Computed values

the ferroelectric NaNO2(110) surface (t_film = 15.2 Å) was studied in revTPSS, where its ionization energy equals 5.73 eV.
Pt4SiGe (I41/amd) was studied in PBEsol, where its volume equals 15.8 Å3/atom.
Within rev-vdW-DF2, SrCaCl4 (R-3m) is found to have a volume of 26.8 Å3/atom.
A neutral vacant oxygen site (next to 3 Al and 1 Cu) in AuCuAl2O4 (No. 187) (32 atoms per supercell, pure elements as reference) was studied in SevenNet-l3i5 (machine-learned potential), where its defect formation enthalpy ΔHf equals 5.16 eV.